DFT results

compound	symmetry	system	functional	remark	result
PbSrTi2O6	P4/mmm, No. 123	-	PBEsol	-	theoretical min. direct gap 1.963 eV
NaLiNbO2	P3m1, No. 156	under an applied pressure of 5 GPa	MACE-MPA-0 (machine-learned potential)	-	volume 12.6 A^3/atom
VNCl	Cmmm, No. 65	under an applied pressure of 6 GPa	PET-OMat-S (machine-learned potential)	-	volume 13.1 A^3/atom
Si5C3Ge2	I-4m2	+3.6% uniaxial strain along [001], other dimensions held	PBE	-	density of electronic states g(E) within roughly 0.2 eV on either side of the Fermi level 0.236 states/eV per atom; uniaxial normal stress (compression negative) 7.766 GPa
L10 PdMn	P4/mmm, No. 123	-	rSCAN	not the ground state	theoretical bandgap energy 0.00 eV
Sc2AlN3	C2/m, No. 12	ε_[100] = -4.5%, uniaxial	PBE	doubtful: the gap is so narrow that the bands may be inverted	hole effective mass mh* harmonically averaged over directions 0.415 mₑ
InScSTe2	-	sheet	LAK	doubtful	EA 4.61 eV
Al2Hf2O7	C2/m, No. 12	-	vdW-DF-C09	-	E_f -3.24 eV/atom
NbTaAl10	P312	-	vdW-DF-cx	doubtful	density of electronic states g(E) within roughly 0.4 eV on either side of the Fermi level 0.485 states/eV per atom
CdZn3S2Se2	R3m, No. 160	-	r²SCAN+D3(BJ)	-	hole effective mass mh* harmonically averaged over directions 0.332 mₑ
Ca2Si2S3Te3	C2/m, No. 12	-	rev-vdW-DF2	doubtful	density of electronic states g(E) within roughly 0.2 eV on either side of the Fermi level 0.333 states/eV per atom
Ba2HfPbO6	P4/mmm, No. 123	-	MACE-MPA-0 (machine-learned potential)	without LO-TO splitting	maximum zone-center phonon frequency (no LO-TO splitting) 645 cm^-1